Calculated properties

PET-OMAD-S (machine-learned potential) gives a 2D slab of Ta3Br4Cl4 (remark: doubtful: the cell and its end members may not have kept one structure) an E_mix (reference: Ta3Br8 and Ta3Cl8 sheets of the same type) of 2.151 meV per atom.